Simulation summary

Task: estimate the r2SCAN+rVV10 result for bis(cyclopentadienyl)dimethylhafnium adsorbed on a full inhibitor layer of bis(dimethylamino)dimethylsilane (bound by SiMe2(NMe2)2 → SiC4H12N* + C2H6N*; 1.3 per nm²), less one molecule per cell, on bare tungsten(110) (1.48 nm² surface unit cell).
Answer: nearest-neighbour distance from the molecule's C to surface W 2.16 Å, Hf height of the precursor above the pristine layer's top heavy atom 0.7 Å and net QTAIM (Bader) charge of the adsorbed species -1.04 e